According to r²SCAN+rVV10, a free-standing (011) slab of monoclinic (P21/c) Hf₀.₅Zr₀.₅O₂ with 8 cation layers (Hf and Zr planes interleaved one by one, +1.5% applied biaxial strain, both faces bare) (remark: not checked against measurements) has an effective co-ordination number of cation layer 7, counting inwards from the face whose vacuum level is higher of 6.3 and an effective co-ordination number of cation layer 8, counting inwards from the face whose vacuum level is higher of 5.2.
According to PBE0-D3(BJ), gaseous CoCp(CO)(OH2) (remark: a ground state's spin is unsure) has an E(BS singlet) − E(triplet) of 36.1 kJ mol⁻¹.
According to ωB97M-V/SMD//B3LYP-D4, the first intermediate in the aqueous cleavage of the Si-C bond of Si(OH)3-CH2SiH3 (a cluster model of SiC or SiCO) by acid hydrolysis with H3O⁺ (1 further explicit water, etchant at 1 mol/L, dissociative path; at this point: with the bond whole) has a Si-C Wiberg bond order (bond to the leaving group) of 0.32, an IAO partial charge of the central Si of 1.97 e and an IAO charge on the leaving C of -1.01 e.
At the RPBE-D3//r²SCAN+rVV10 level, EtSH adsorbed on fluorinated rutile TiO2(110), with 5.2 terminal F and 5.2 bridging F per nm² (molecular adsorption, coverage 0.87 nm⁻²) (remark: not checked against measurements; depends on the slab's thickness; the surface is metastable, as it has a lower form) shows an adsorbate binding energy Eb (more negative = stronger binding) of -0.26 eV.
According to r2SCAN, an N vacancy near the pseudomorphic Al₀.₂₅Ga₀.₇₅N/GaN(0001) interface (d = 4.2 Å from interface 1 into GaN, (0001) Ga-face of GaN abutting Al₀.₂₅Ga₀.₇₅N, NN: 4 Ga) (remark: one site in one model; the same calculation in HSE06 missed its lab check) has a U_eff (q = +2) of -0.04 eV, a U_eff (q = +1) of 2.54 eV and a U_eff (q = 0) of 0.15 eV.
According to r²SCAN+rVV10, the reaction Ta-O + H2O → Ta-OH + H-O of one molecule with one Ta-O bond in amorphous Ta2O5 (at one 1.85 Å bond picked for a low transition state, with the attacked Ta bonded to 5 O, and the leaving O to 2 Ta at an angle of 134° to the bond) (remark: barely checked against measurements; a learned potential made the glass; other bonds change too; probably about 0.2 eV too low, to judge by coupled cluster on molecules; the search is unsure in glasses with a metal; the attacked bond doesn't fully break; a higher saddle may lie on the way) has a transition-state energy relative to the gas-phase molecule and pristine glass of -0.36 eV and an E_act with respect to the molecule's most favorable state next to the bond of 0.70 eV.
At the ωB97M-V//r²SCAN+rVV10 level, the reaction Ga* + 3 F* + 2 Sn(acac)2(g) → Ga vacancy + GaF(acac)2(g) + 2 SnF(acac)(g) at a top Ga atom (originally bonded to 5 F) on amorphous GaF3 (1.39 nm² cell) (remark: r2SCAN+rVV10 missed its lab check on which materials etch; one site of one small amorphous model) shows a ΔE_rxn per atom removed (overall reaction) of 1.51 eV.
At the r²SCAN on HSE06 geometries level, O-site N complexed with the F interstitial in bixbyite indium oxide (space group Ia3̄) (charge -1, spin 1/2, about C1 symmetry, nucleus: In with 1 N at 2.13 Å and 5 O at 2.18 to 2.23 Å, 2.13 Å from the atom with the most spin) (remark: a lower, rearranged state exists; the isotropic part lacks core polarization) shows a ¹¹⁵In isotropic hyperfine constant of -206 MHz and a ¹¹⁵In dipolar hyperfine coupling T (A∥ = A_iso + 2T) of -2.24 MHz.
According to rev-vdW-DF2//r²SCAN+rVV10, the reaction Sn(OCH3)* + 3 F* → Sn vacancy + SnF3(OCH3)(g) at a top Sn atom (originally bonded to 5 O and 1 F) on fluorine-terminated rutile SnO₂(110) at 9.3 F nm⁻² (1.29 nm² slab cell) (remark: not checked against measurements; a state may be metastable; its electronic state is in doubt; sensitive to the slab's thickness) has an E_des of the etch product of 4.71 eV.
According to r²SCAN+rVV10, Nd-doped zinc-blende AlN (25% of cations replaced) (zero pressure, one Al₃₆Nd₁₂N₄₈ SQS) (remark: not checked against measurements) has an a-axis lattice parameter of 4.627 Å.
According to DD-r²SCAN + one-dimensional multiphonon theory with HSE06 coupling, a Ga substitutional complexed with a monovacancy in silicon (total magnetic moment 1 μB for q = 0 and 2 μB for q = -1) (remark: the spin is unsure; from an extrapolated curve; other routes probably dominate; such values missed their lab check badly, and real capture can be far faster) has a σp (direct multiphonon, 300 K, q = -1) of 2.3e-21 cm².
According to PBE0-D4//rev-vdW-DF2, solid Sr(C5Me5)2(C4H10O) (C4H10O has SMILES CCOCC) (molecular crystal, space group P212121, 4 formula units per primitive cell, an ordered model of a disordered crystal) (remark: the same calculation in rev-vdW-DF2 missed its lab check on differences between like compounds) has a sublimation energy at 0 K without ZPE of 120.8 kJ mol⁻¹, a sublimation enthalpy at 298 K, estimated as the static lattice energy magnitude minus 2RT of 115.8 kJ mol⁻¹ and a static sublimation energy (D4 dispersion term only) of 128.0 kJ mol⁻¹.
At the r²SCAN+rVV10 on rescaled rev-vdW-DF2 geometries level, substitutional P at the Mo site 1.2 Å below the Si-terminated (101̄1) surface of hexagonal MoSi₂ (P moves off-site on relaxation) (remark: the same calculation in rev-vdW-DF2 missed its lab check on pure metals; a host atom moved far off its site) shows a ΔE_sub (P from PH₃(g) − 3/2 H₂(g), Mo to Mo(s)) of 1.60 eV and a segregation energy relative to the equivalent site 4.6 Å below the surface (negative if this site is favored) of -2.96 eV.
At the RPBE//r²SCAN+rVV10 level, the reaction O-MoCl4* + MeOH → O-MoCl3(OMe)* + HCl (co-reactant's ligand exchange; following O-H* + MoCl5 → O-MoCl4* + HCl; the grafted Mo is bonded to one O of the surface) on silanol-terminated SiO₂(101) in the α-cristobalite structure, αOH = 4.9 OH/nm² (single silanols only) (in-plane supercell area 1.63 nm²) (remark: r2SCAN+rVV10 missed its lab check on barriers; the saddle may be that of another motion) shows a ΔE‡ (from the adsorbed state) of 0.67 eV, a TS energy vs. separated reactants of 0.48 eV, a reverse activation barrier measured from the adsorbed final state of 0.17 eV and an effective energy barrier including the desorption step (largest climb from any state to any later state) of 0.67 eV.
At the r2SCAN level, Si-site-doped SiGe (F-43m) with 3.7×10²⁰ Al atoms per cm³ (1.56% of that sublattice) (ordered alloy, periodic dopants in charge state q = 0, undoped lattice parameters from r2SCAN, w/o SOC) (remark: not checked against measurements) shows a Fermi level position below the valence band maximum of the undoped host at the same hole concentration with a jellium background of 0.190 eV.
At the ωB97M-V/SMD//B3LYP-D4 level, the wet-etch step in which acid hydrolysis with H₃O⁺(aq) breaks the B-O bond of B(OH)F-OSi(OH)₃ (model cluster for borosilicate glass) (3 additional explicit water molecules, 1 M etchant, associative mechanism) (remark: this method missed its lab check; probably too high, as the hydronium must stay beside the bond) shows a product complex (PC) electronic energy relative to infinitely separated reactants of -37.2 kJ mol⁻¹.